First-principles data

| crystal | space group | method | volume [Å³ per atom] |
|---|---|---|---|
| ordered ZrTe0.75Se0.25 | C2 | DFT-HSE06 | 23 |